{"compound": "amorphous InGaZnO4 of low density (5.53 g/cm³)", "system": "O atom (bonded to 2 In and 1 Ga; 1.93 Å from the defect) at an O vacancy (charge 0; the missing O was bonded to 2 In and 1 Ga; nearest metals Ga at 1.2 Å, In at 1.8 Å, In at 2.6 Å, Ga at 3.3 Å and Zn at 3.6 Å)", "method": "HSE06 on r2SCAN geometries", "remark": "such values missed their lab check; a learned potential made the glass", "oxygen-17 quadrupolar coupling C_Q [MHz]": 5.93}